Calculated properties

TaV4Si (Cmmm) was studied in PBEsol, where its density of electronic states g(E) within roughly 0.4 eV on either side of the Fermi level equals 1.050 states/eV per atom and its energy of mixing ΔE_mix (reference states: V5Si and Ta5Si, both in space group Cmmm) equals 66.26 meV atom⁻¹.

A neutral B vacancy in Sc2NbB6 (P6/mmm) (27-atom cell) was studied in PBEsol, where its density of electronic states g(E) within roughly 0.4 eV on either side of the Fermi level equals 0.275 states/eV per atom.

InMgCa (P31m, no. 157) was studied in BLYP, where its density of electronic states g(E) within roughly 0.4 eV on either side of the Fermi level equals 0.607 states/eV per atom.

MnFeBr4 (R-3m) was studied in r2SCAN+rVV10, where its density of electronic states g(E) within roughly 0.4 eV on either side of the Fermi level equals 0.374 states/eV per atom, its spin polarization near the Fermi level equals -99.99 % and its largest on-site spin moment equals 4.597 μ_B.

Cu3CoRu3Ti5 (P4mm, no. 99) was studied in r2SCAN, where its density of electronic states g(E) within roughly 0.4 eV on either side of the Fermi level equals 0.831 states/eV per atom, its spin polarization near the Fermi level equals -10.97 % and its largest on-site spin moment equals 1.462 μ_B.

Within r2SCAN, a V_Si× center (site 4 of 4) in W3NbSi8 (P4/mmm, no. 123) (48-atom cell) is found to have a density of electronic states g(E) within roughly 0.4 eV on either side of the Fermi level of 0.282 states/eV per atom.

A Sr_i× center in Ni3PtSr2Ge4 (P-4m2, no. 115) (30-atom cell) was studied in r2SCAN, where its density of electronic states g(E) within roughly 0.4 eV on either side of the Fermi level equals 0.441 states/eV per atom.

A V_Ru× center in Ga3Ru2Mg3 (P-62m, no. 189) (24-atom cell) was studied in PBEsol, where its density of electronic states g(E) within roughly 0.4 eV on either side of the Fermi level equals 0.449 states/eV per atom.